Simulation summary

Hf3Ir2Au3 (space group P-62m), Cd substituting for Au, 1 in 9 | DFT-PBEsol | ΔE_sub: 0.44 eV
tetragonal LaFeCN (space group No. 129), Mn incorporated on the Fe sublattice, 1 out of 8 | hybrid DFT (HSE06) (remark: doubtful: the cells may be in different spin or electronic states, so their differences needn't come from the stated change) | ΔE_sub: -7.51 eV
monoclinic SrCa₈Mg₄ (space group No. 12), Ta incorporated on the Ca sublattice (14-fold site), 1 out of 16 | N12 (remark: doubtful: it includes the strain energy of another functional's geometry) | ΔE_sub: 3.58 eV
CdP2 (space group Pna21), B substituting for P (site 2 of 2), 1 in 16 | r2SCAN+rVV10 | ΔE_sub: 1.91 eV
D019 WIr₃, Co incorporated on the Ir sublattice, 1 out of 18 | PET-OMat-S (machine-learned potential) | ΔE_sub: 0.41 eV
In6AlP3As4 (space group Cm), Si substituting for As (site 4 of 4), 1 in 12 | MS1 (remark: doubtful: it includes the strain energy of another functional's geometry) | ΔE_sub: 1.26 eV
trigonal Ga₂Al₄N₃P₃ (space group No. 156), Sn incorporated on the Ga sublattice (4-fold site), 1 out of 8 | r2SCAN+D3(BJ) (remark: doubtful) | ΔE_sub: 2.10 eV
β-PbO2 (space group P42/mnm), Rh substituting for Pb, 1 in 8 | DFT-PBEsol | ΔE_sub: 0.70 eV
orthorhombic TaIr (space group No. 51), Mg incorporated on the Ir sublattice (site 1 of 2), 1 out of 12 | DFT (LDA) (remark: doubtful: it includes the strain energy of another functional's geometry) | ΔE_sub: 2.19 eV
La4NiGa3 (space group Pmm2), Zr substituting for La (9-fold site), 1 in 16 | SOGGA (remark: doubtful: it includes the strain energy of another functional's geometry) | ΔE_sub: 0.39 eV
monoclinic Ni₆Cu₄Sn₃Bi (space group No. 8), Ga incorporated on the Sn sublattice (8-fold site), 1 out of 9 | vdW-DF2 (remark: doubtful: it includes the strain energy of another functional's geometry) | ΔE_sub: -0.70 eV
tetragonal Mg₂ScZn (space group No. 99), Al incorporated on the Zn sublattice, 1 out of 8 | MACE-MPA-0 (machine-learned potential) | ΔE_sub: 0.12 eV
monoclinic Ta₃NbMoS₁₀ (space group No. 8), Cl incorporated on the S sublattice (site 7 of 10), 1 out of 30 | r2SCAN+SOC (remark: doubtful: it includes the strain energy of another functional's geometry) | ΔE_sub: -0.59 eV
cubic Te (tellurium) (space group No. 221), Sb substitutional, 1 out of 64 | DFT-PBEsol (remark: doubtful) | ΔE_sub: -0.11 eV
LiNi2P2 (space group I4/mmm), Al substituting for Li, 1 in 5 | DFT (r2SCAN) | ΔE_sub: 1.78 eV
tetragonal Hf₂TaNbC₄ (space group No. 139), Cl incorporated on the C sublattice (next to 4 Hf, 1 Nb and 1 Ta), 1 out of 16 | DFT-PBEsol | ΔE_sub: 1.81 eV